Computed values

Crystal & Symmetry & Theory & Mass per unit volume [g cm⁻³] & Energy above the convex hull of competing phases [meV per atom] & Atomisation energy per atom [eV atom⁻¹] \\
\hline
La2NiFeO6 & C2/m & r²SCAN & 6.94 & 7 & 6.06 \\